First-principles data

| formula | space group | measured | functional | calculated band-gap energy [eV] |
|---|---|---|---|---|
| tetragonal silver indium disulfide | - | band gap 1.87 eV (chalcopyrite, direct) | HSEsol | 1.4 |
| Rb4RhO4 | I4/m | - | r2SCAN meta-GGA | 1.3 |
| CsTlAg2Te2 | P-3m1 | - | DD-r2SCANH with spin-orbit coupling | 1.1 |
| Gd6PdAl3 | Immm | - | r2SCAN meta-GGA | 0.0 |